Simulation summary

formula & symmetry & case & functional & remark & result \\
\hline
TiVO4 & Cmmm & -2.4% biaxial strain in the (100) plane, other dimensions held & PBEsol & - & mean nearest-neighbor separation 1.893 Å; minimum first-shell distance around V 1.872 Å; longest V bond length in the first coordination shell 1.919 Å \\
W$_{2}$CrS$_{6}$O$_{3}$ & Cmmm & in the unit cell of W$_{2}$MoS$_{6}$O$_{3}$ & PBEsol & doubtful & mean nearest-neighbor separation 2.102 Å; ⟨d$_{NN}$⟩ (Cr site, 2-fold coordination) 1.886 Å \\
MgPd$_{6}$Au & P4/mmm & +4.5% (110) biaxial strain, out-of-plane dimension fixed & PBEsol & - & mean nearest-neighbor separation 2.764 Å; minimum first-shell distance around Pd 2.764 Å; longest Pd bond length in the first coordination shell 2.888 Å \\
Sn3S4Se2 & - & sheet, +1.5% biaxial strain in its plane & PBEsol & - & mean nearest-neighbor separation 2.614 Å; vertical height h between the lowest and highest atoms 3.067 Å; minimum first-shell distance around Se 2.694 Å; longest Se bond length in the first coordination shell 2.711 Å \\